Simulation summary

A complex of an In substitutional and an interstitial Ni atom (In_Si–Ni_i) in diamond cubic elemental silicon (charge +1) was studied in DFT (r2SCAN) (remark: such values missed their lab check; one k-point can split like atoms by about 0.3 eV; the frozen core may make Si's shifts 10 to 20% too large), where its initial-state ΔE_B(Si 2p) w.r.t. perfect crystal (mean of 2 atoms at r = 3.6 Å from defect center, highest-valued of 3 site types at this r) equals 0.24 eV, its silicon 2p initial-state core-level shift (CLS) in binding energy with respect to the pristine crystal, for the one atom with the lower value among 2 inequivalent types 3.9 Å from the center of the defect equals 0.27 eV, its Si 2p BE(defective) − BE(pristine), initial state only, 2-atom mean for the higher-valued of 2 kinds of site at 3.9 Å from the defect centre equals 0.45 eV, its Si 2p ΔBE (initial state, defective minus perfect crystal, 2-atom average at 4.0 Å from the defect center) equals 0.23 eV, its Si 2p binding energy shift relative to defect-free bulk in the initial-state approximation (single atom 4.5 Å from the defect centre) equals 0.26 eV and its Si 2p ΔBE (initial state, defective minus perfect crystal, 2-atom average at 5.2 Å from the defect center) equals 0.36 eV.

Al(Me-amd)(C2H5)2* → Al(Me-amd)(C2H5)* + C2H5* on the Al/Ru-terminated RuAl(110) surface (Me-amd: N,N'-dimethylacetamidinate) was studied in harmonic transition-state theory on rev-vdW-DF2 (remark: this method missed its lab check on barriers), where its log10(k_f/s⁻¹) at 200 °C equals 8.9, its log10(k_f/s⁻¹) at 300 °C equals 9.5, its log10(k_f/s⁻¹) at 400 °C equals 10.0, its log₁₀(k_−1/s⁻¹), reverse step, per site with θ = 1 for each reacting adsorbate, T = 300 °C equals 4.1 and its log10 γ at 300 °C, γ = reaction probability per gas-surface collision equals 0.0.

the splitting of surface-bound MoBr4 into adsorbed MoBr3 and one bromine adatom on the silicon-terminated (110) face of Mo3Si precovered with 5.9 iodine atoms per square nanometer (1.35 nm² cell) was studied in harmonic transition-state theory on optB88-vdW//rev-vdW-DF2 (remark: the same calculation in rev-vdW-DF2 missed its lab check on clean surfaces' barriers; an adsorbed state may be short-lived; may be too fast, as any rise to the separated fragments isn't counted), where its log10(k_f/s⁻¹) at 200 °C equals 5.2, its log10(k_f/s⁻¹) at 300 °C equals 6.2 and its log10(k_f/s⁻¹) at 400 °C equals 7.0.

An ordered monolayer of the thiol C12H10S (R-SH → RS* + ½ H2, R = biphenyl-4-yl) on bare Ta(110) surface (5.21 molecules per nm², 2 per cell) was studied in r2SCAN+rVV10 on rev-vdW-DF2 geometries (remark: this kind of calculation missed its lab check; such changes were mostly too negative), where its overlayer-induced change in work function ΔW equals -2.30 eV.

Within DFT-PBEsol, the band of the rock of CH3 bonded to Al (mixed with the motion of the slab's own bonds; antisymmetric Al-O stretch of O bonded to two Al and C; the lower in wavenumber of 2 such; 6 modes per cell) at the reacting site after the step O-SiMe3* + [AlMe2(OiPr)]2 → O-Al2Me3(OiPr)2* + SiMe4 (earlier: SiMe3(NMe2) binds at O-H and loses NMe2 as HNMe2) on α-cristobalite SiO2(101) with 4.9 single silanols per nm² (1.6 nm² cell) (remark: not checked against measurements; the product may have lower forms; less sure, as it couples to atoms that were held; rough, from few k-points) is found to have an in-plane IR intensity per cell (x + y) of 400 km/mol.

Within HSE06 on r2SCAN+rVV10 geometries, 6-layer MoS2 with the layer registry AbA/BcB/CaC/BcB/CaC/AbA (sites lettered from the bottom, anions in capitals) (remark: not checked against measurements) is found to have a theoretical electronic band gap of 1.44 eV.

Within PBE0-D3(BJ)//ωB97X-D3(BJ), the gas-phase ion-pair formation e⁻ + Cr(CO)5(SMe2) → Cr(CO)5⁻ + Me2S⁺ + e⁻ (remark: not checked against measurements) is found to have a 0 K thermochemical limit for the reaction of 7.69 eV.

Zn_5 adsorbed on 4H-SiC(0001) precovered with 1 ML of H (one atop each topmost Si) (lowest form found, unreacted with the surface) was studied in r2SCAN+rVV10 (remark: this method missed its lab check; a larger cell may hold a lower, longer shape), where its cluster binding energy per atom vs. separated adatoms on the surface (positive = bound) equals 0.35 eV, its E_(N−1) + E_1 − E_N (adsorbed clusters and isolated adatom) equals 0.36 eV, its formation energy per atom with respect to bulk metal equals 1.24 eV, its cluster binding energy per atom with respect to atoms in vacuum (> 0 if bound) equals 0.44 eV and its E_3 + E_2 − E_N (adsorbed clusters, N the total number of atoms) equals 0.98 eV.